Calculated properties

## Si(001)-(2×1):H surface (termination intact outside the sites involved), band of the antisymmetric Si-H stretch of SiH3 bonded to Si (4 modes per cell) at the reacting site after the step Si2H6(g) → SiH3* + SiH3* (at the two atoms of one dimer (bare Si and bare Si)), simulation cell of 2.4 nm²
PBEsol results
remark: not checked against measurements; the product may have lower forms
infrared intensity (per cell, field normal to the surface): 14 km/mol